AM05 gives Ta4Mo2Zn3Ga (space group Amm2) a calculated bandgap of 0.00 eV. DFT-HSE06 predicts that Ca₃Y₃AgS₈ (space group R-3m) has a lattice parameter a of 7.881 Å and a cell length c of 19.49 Å. DFT-r2SCAN gives PtCu₃ (space group I4/mmm) a lattice parameter a of 3.729 Å, a cell length c of 7.205 Å, a mass per unit volume of 12.78 g/cc, a ⟨dNN⟩ of 2.593 Å and a minimum distance between any two atoms of 2.593 Å. DFT-r2SCAN predicts that HfZr₂TiO₈ (space group P-42m) has a calculated largest energy gap near the Fermi level of 3.846 eV and a calculated energy separation between the highest filled and lowest empty states of 3.846 eV.